Calculated properties

compound; space group; case; functional; remark; result
Ti in place of Ga at the 180° domain wall on (10-10) in wurtzite GaN; -; the zigzag inversion boundary IDB*, charge +1, one defect per 99 Å² of wall, wall moving held flat; r2SCAN+rVV10; "not checked against measurements; uncorrected for its images' field, which can attract the wall"; "activation energy of the single wall step that crosses the defect, taken in the easier direction 3.048 eV; activation energy for the domain wall to step through the defect (harder direction) 3.091 eV; overall DW propagation barrier across the defect site (easier direction) 3.578 eV; Ea for domain-wall motion past the defect (overall, hard direction) 3.597 eV"
(010) surface of non-polar orthorhombic (Pbcn) ZrO2; -; with water at a chemical potential of -1.5 eV from a free molecule's energy at 0 K, lowest termination found; r2SCAN+rVV10; "not checked against measurements; the Pbcn crystal isn't quite a minimum"; "surface energy 2.83 J/m²; water coverage 0 H2O per nm²"
diamond-cubic Ge; Fd3̄m, #227; Co_Ge, atoms exchanged with reservoirs of the pure elements; DFT-HSE06; "an unsure finite-size correction; a hybrid suits this metal reservoir poorly; not checked against measurements"; "formation energy ΔEf with the Fermi level at the center of the bandgap 1.22 eV; defect charge state q (EF at midgap) -1 e; formation energy in the 0 charge state with the Fermi level at the valence band maximum 1.51 eV; formation energy in the -1 charge state with the Fermi level at the valence band maximum 1.60 eV; formation energy in the -2 charge state with the Fermi level at the valence band maximum 2.29 eV"
Mo; Im3̄m, #229; cleavage fracture along a (100) sheet of H_i defects, 20.14 H atoms/nm² (2 per primitive in-plane cell), charge-neutral supercell, cleavage plane between atomic layers 1.58 Å apart, H in the crystal prior to cleavage; DFT-r2SCAN; r2SCAN probably overstates the clean faces' magnetism; "H Bader charge -0.50 e; shortest H-Mo interatomic distance 1.959 Å; length increase ΔL perpendicular to the sheet 0.68 Å"
chd adsorbed on Ru(0001) precovered with 9.8 O per nm²; -; 1.02 nm² cell, chd: 1,3-cyclohexadiene; rev-vdW-DF2; the layer rearranges into a higher form than its reference, and a lower one may exist; "shortest adsorbate-to-substrate C–Ru bond distance 2.20 Å; longest C–C bond in the adsorbed species 1.54 Å"
(2×1)-reconstructed Si(100) carrying one H on every dimer atom; -; "etch step (*Si)2SiF2 + HF(g) + H2O(g) → (*Si)SiF3 + *SiH + H2O(g) (HF breaking the Si-Si back bond, with H2O as the proton's relay; once the site has reacted with 1 HF), A = 1.18 nm² per surface cell"; transition-state theory on ωB97M-V//r2SCAN+rVV10; r2SCAN+rVV10 missed its lab check on barriers; "base-10 logarithm of the forward rate constant in s⁻¹ at 25 °C, with the adsorbed state as the initial state -12.4; base-10 logarithm of the forward rate constant in s⁻¹ at 250 °C, with the adsorbed state as the initial state -2.4; base-10 logarithm of the forward rate constant in s⁻¹ at 600 °C, with the adsorbed state as the initial state 2.8"
1H-WS₂ monolayer, free-standing, with one top-side S point vacancy and one V atom; -; at the saddle point for penetration through the sheet; r2SCAN+rVV10; -; "z (mid-plane of the sheet = 0) -0.26 Å; net Bader charge of V 1.05 e; Hirshfeld moment on V 0.32 μ_B; net magnetic moment (spin) 1 μ_B; nearest-neighbour V–W distance 2.29 Å; nearest-neighbour V–S distance 2.30 Å"
interstitial C at an asymmetric Σ75 (3 4̄ 0)/(2 1̄1 10) GB in fcc Cu, 52.2°; -; site at rank 64 of 70 in descending stability according to a machine-learned interatomic potential, solute atoms per area 1.04 nm⁻²; RPBE; "not checked against measurements; may depend on the cell's size"; ΔE_seg (reference: solute at its most stable site in bulk Cu, negative = favourable) -0.12 eV
NiSi; Pnma, #62; Ni–Si vacancy pair; DFT-r2SCAN; "not checked against measurements; a lower path may exist"; "ΔVm (c axis) -4.0 Å³; Vineyard attempt frequency along c 450 THz; unstable-mode frequency (magnitude) at the saddle point for diffusion along [001] 2.8 THz"
Nb–O bond cleavage in NbO(OH)₂-ONbO(OH)₂ (a cluster model of Nb₂O₅) by OH⁻ in aqueous solution; -; 1 M etchant, +3 explicit H2O, hydrolytic cleavage; ωB97M-V/SMD//B3LYP-D4; "this method missed its lab check; the change with temperature is unreliable; the metal has fewer neighbors than in many solids, so may react far more easily than its film; the metal may hold too few waters; ωB97M-V's barriers on metals are below measured ones; forms with a further bridge, which can be much lower, were left out"; "Gibbs free energy barrier at 80 °C (largest rise from the reactants or any preceding minimum) 63.1 kJ/mol; base-10 logarithm of the per-bond Eyring rate in s⁻¹ at 80 °C and an etchant concentration of 1 mol L⁻¹ 3.5"
Ag_5 adsorbed on F-for-N substituted TiN(111) (the next N layer fully replaced by F); -; unreacted adsorbed state; r2SCAN+rVV10; "this method missed its lab check; a larger cell may hold a lower, longer shape; an idealized termination"; energy of the heaped or upright form less the flat-lying form 0.10 eV
gas-phase ion-pair formation e⁻ + Ir(CNMe) → Ir⁺ + CNMe⁻ (as loosely held pieces) + e⁻; -; CNMe: methyl isocyanide; r2SCAN-D4//ωB97X-D3(BJ); "not checked against measurements; a ground state's spin is unsure"; 0 K thermochemical threshold energy 12.04 eV